With r²SCAN+rVV10, we obtain for ZrVS4 (C2/m) a Zr 4d orbital occupancy per atom of 2.7, a V 3d orbital occupancy per atom of 3.6, a centroid of the occupied V 3d PDOS (EF = 0) of -2.52 eV, a S 3p orbital occupancy per atom of 4.5 and a centroid of the occupied S 3p PDOS (EF = 0) of -2.81 eV.
With r²SCAN+rVV10, we obtain for ZnScTe (R-3m) a wavelength of the dip in reflectivity of 550 nm and a R at the reflectance dip of 33 %.
With r²SCAN+rVV10, we obtain for SrThP2S8 (P42/mbc) a bulk modulus B0 of 34 GPa.
Calculations on AgO (P42/mmc) with DFT (r2SCAN) yield a wavelength of the dip in reflectivity of 680 nm and a R at the reflectance dip of 4 %.
Calculations on Nb3PtN (Cmcm) with DFT (r2SCAN) yield a mean net atomic charge of Nb from Bader analysis of 1.23 e, a mean net atomic charge of Pt from Bader analysis of -1.89 e and a mean net atomic charge of N from Bader analysis of -1.81 e.
Calculations on Cs5TaO4F2 (Amm2) with hybrid DFT (HSE06) yield a calculated direct band gap of 5.14 eV, a calculated fundamental gap including spin–orbit effects of 5.13 eV and a calculated minimum direct band gap with spin-orbit coupling of 5.13 eV.
Calculations on Ag2ZnAl2 (C2/c) with DFT (r2SCAN) yield a principal EFG component Vzz at the Ag site of 3.23 ×10²¹ V/m², an asymmetry parameter of the electric field gradient at Ag of 0.40, a principal EFG component Vzz at the Zn site of 2.33 ×10²¹ V/m², an asymmetry parameter of the electric field gradient at Zn of 0.78, a magnitude of CQ(Zn) of 6.87 MHz and a highest zero-field quadrupole resonance frequency of the Zn nuclei of 1.88 MHz.
With DFT (r2SCAN), we obtain for Y6MnGa2 (P-62m) a volume magnetization μ0M of 0.018 T and a spin polarisation P(EF) of -54 %.
Calculations on La2Co2PdP4 (P-4m2) with DFT (r2SCAN) yield a (ρλ)_max (worst transport axis) of 105 ×10⁻¹⁶ Ω m².
With DFT (r2SCAN), we obtain for K3SbO3 (P213) an energy above the convex hull of 0.0 meV atom⁻¹, an atomisation energy per atom of 3.62 eV per atom, a density of 3.26 g cm⁻³ and an energy of formation including the spin-orbit interaction of -1.667 eV per atom.
Calculations on Y2Ge2O7 (P-1) with hybrid DFT (HSE06) yield a calculated bandgap of 5.37 eV.
Calculations on CeCuGeH (P-3m1) with hybrid DFT (HSE06) yield a largest sphere-integrated Ce moment magnitude of 0.97 μB.
Calculations on NbPd15Zn4 (P4/mmm) with DFT (r2SCAN) yield an unscreened Drude plasma frequency ħω_p of 3.56 eV, an unscreened plasma energy (minimum over polarisation directions) of 2.26 eV, a −Re(ε)/Im(ε) at a wavelength of 633 nm of 0.29, a solar absorptance at zero transmittance of 35 %, a luminous transmittance of a 10 nm thick film of 20 % and an energy width ΔE of the hyperbolic window of 0.00 eV.
Calculations on Ti2Mn3Fe (P63/mmc) with DFT (r2SCAN) yield a partial DOS of Ti 3d states at EF per eV and Ti atom of 0.72, a partial DOS of Mn 3d states at EF per eV and Mn atom of 0.57 and a partial DOS of Fe 3d states at EF per eV and Fe atom of 0.49.
With DFT (r2SCAN), we obtain for MgCrAu6 (P4/mmm) a shear modulus G of 26.4 GPa, a Young's modulus of 74.3 GPa, a Poisson's ratio (μ) of 0.41, a density of 15.2 g cm⁻³, a bulk modulus (K) of 132 GPa and an A^U of 0.49.
With DFT (r2SCAN), we obtain for Y3RhAg (C2/m) a principal EFG component Vzz at the Rh site of -6.93 ×10²¹ V/m², an asymmetry parameter of the electric field gradient at Rh of 0.97, a principal EFG component Vzz at the Ag site of 2.06 ×10²¹ V/m² and an asymmetry parameter of the electric field gradient at Ag of 0.89.